First-principles data

Compound  Space group  Method  Density of states within about 0.2 eV of the Fermi level [states/eV per atom]  Spin polarisation near the Fermi level [%]  Shear modulus (Hill average) [GPa]  Young's modulus (Hill average) [GPa]  Elastic constant C11 [GPa]  Elastic constant C12 [GPa]
TaCrIr6  P4/mmm, #123  DFT-LDA  0.645  39.72  234.3  580.1  710.0  148.4